Computed values

compound & space group & case & method & remark & result \\
\hline
monoclinic hafnia & P2$_1$/c & $\mathrm{Al_{Hf}}$-$\mathrm{Sr_{Hf}}$ complex, most stable configuration of each charge state & DFT (r2SCAN) & not checked against measurements & P$_{min}$ (q = -3, E$_F$ at VBM), lowest principal value of the elastic dipole tensor P$_{ij}$ (P > 0 for expansion) 2.5 eV; middle principal elastic dipole moment at charge -3, Fermi level at VBM (sign convention: positive expands the crystal) 10.9 eV; maximum principal elastic dipole, charge -3, E$_F$ − E$_{VBM}$ = 0 (positive for expansion) 28.8 eV \\
cubic Y2O3 & Ia-3 & vanadium (V, which isn't a vacancy) on Y's site, in its lowest form at each charge & DFT (r2SCAN) & the supercell may bias an open shell's anisotropy; not checked against measurements & P$_{min}$ (q = +1, E$_F$ at VBM), lowest principal value of the elastic dipole tensor P$_{ij}$ (P > 0 for expansion) -14.5 eV; middle principal elastic dipole moment at charge +1, Fermi level at VBM (sign convention: positive expands the crystal) -13.1 eV; maximum principal elastic dipole, charge +1, E$_F$ − E$_{VBM}$ = 0 (positive for expansion) -12.5 eV \\